Simulation summary

La7As8 (P-1) by r2SCAN+rVV10 => magnetic moment 0.00 μB/atom
bismuth niobium selenide (BiNbSe<sub>4</sub>) (P6<sub>3</sub>/mmc) by r2SCAN+rVV10 (remark: the magnetic order is undecided) => magnetic moment 0.00 μB/atom
Mn-Ir-Al compound Mn<sub>2</sub>Ir<sub>4</sub>Al<sub>3</sub> (I4/mmm) by r2SCAN => magnetic moment 0.00 μB/atom
Y2TiO5 (C2/m) by r2SCAN => magnetic moment 0.00 μB/atom
lanthanum tin silicide (LaSn<sub>3</sub>Si<sub>3</sub>) (P-1) by r2SCAN => magnetic moment 0.00 μB/atom
In<sub>3</sub>As<sub>5</sub>F<sub>12</sub> (P6<sub>3</sub>mc) by r2SCAN+rVV10 => magnetic moment 0.00 μB/atom
Y4Fe3CoB4 (P-4m2) by r2SCAN (remark: the magnetic order is undecided) => magnetic moment 0.36 μB/atom
YPtSb (F-43m) by r2SCAN+rVV10 => magnetic moment 0.00 μB/atom
AgGeSb2 (P21/m) by r2SCAN+rVV10 => magnetic moment 0.00 μB/atom
magnesium bismuth arsenide (Mg<sub>6</sub>Bi<sub>3</sub>As) (P-3m1) by r2SCAN => magnetic moment 0.00 μB/atom
Mg3MoN4 (P-1) by r2SCAN => magnetic moment 0.00 μB/atom
barium indium zirconium selenide (BaIn<sub>2</sub>ZrSe<sub>6</sub>) (C2/c) by r2SCAN => magnetic moment 0.00 μB/atom
BiSbOSeS (P4/nmm) by r2SCAN+rVV10 => magnetic moment 0.00 μB/atom
Li<sub>3</sub>Be<sub>2</sub>PO<sub>4</sub>F<sub>4</sub> (R3) by r2SCAN => magnetic moment 0.00 μB/atom
gallium tantalum nitride (GaTa<sub>3</sub>N<sub>6</sub>) (P1) by r2SCAN => magnetic moment 0.00 μB/atom
KFe4O8 (I4/m) by r2SCAN => magnetic moment 0.09 μB/atom
tungsten molybdenum oxide (W<sub>2</sub>MoO<sub>7</sub>) (P1) by r2SCAN+U+rVV10 => magnetic moment 0.00 μB/atom
Na2Mn2GaTe5 (C2) by r2SCAN (remark: the magnetic order is undecided) => magnetic moment 0.90 μB/atom
AlHf2O3 (Pmma) by r2SCAN => magnetic moment 0.00 μB/atom
LiCaSb (Pnma) by r2SCAN+rVV10 => magnetic moment 0.00 μB/atom
Sb<sub>2</sub>SiS<sub>5</sub> (P2<sub>1</sub>2<sub>1</sub>2) by r2SCAN+rVV10 => magnetic moment 0.00 μB/atom
Ti-Ni-Bi compound Ti<sub>3</sub>Ni<sub>4</sub>Bi<sub>4</sub> (I-42m) by r2SCAN => magnetic moment 0.00 μB/atom
W-Bi compound WBi<sub>3</sub> (P2/m) by r2SCAN+rVV10 => magnetic moment 0.00 μB/atom
Co<sub>6</sub>Mn<sub>4</sub>CrVB<sub>6</sub> (Pmm2) by r2SCAN => magnetic moment 1.08 μB/atom
barium iron ruthenium germanide (Ba<sub>3</sub>Fe<sub>4</sub>Ru<sub>2</sub>Ge<sub>6</sub>) (I4/mmm) by r2SCAN => magnetic moment 0.00 μB/atom
Nb<sub>3</sub>Ru<sub>4</sub>K<sub>8</sub>SbO<sub>24</sub> (Pm-3m) by r2SCAN => magnetic moment 0.00 μB/atom
manganese rhodium boride (Mn<sub>3</sub>RhB) (Pm-3m) by r2SCAN => magnetic moment 0.00 μB/atom
Na<sub>2</sub>AlO<sub>4</sub>B (P2<sub>1</sub>/c) by r2SCAN => magnetic moment 0.00 μB/atom
Bi<sub>2</sub>Cd<sub>2</sub>AgNa<sub>3</sub>O (Immm) by r2SCAN => magnetic moment 0.00 μB/atom
magnesium zirconium nitride (MgZrN<sub>2</sub>) (I4<sub>1</sub>/amd) by r2SCAN => magnetic moment 0.00 μB/atom
strontium molybdenum oxide (Sr<sub>2</sub>MoO<sub>5</sub>) (P2<sub>1</sub>2<sub>1</sub>2<sub>1</sub>) by r2SCAN => magnetic moment 0.00 μB/atom
ordered Sc<sub>0.8</sub>Ga<sub>0.2</sub>N (I4/m) by r2SCAN => magnetic moment 0.00 μB/atom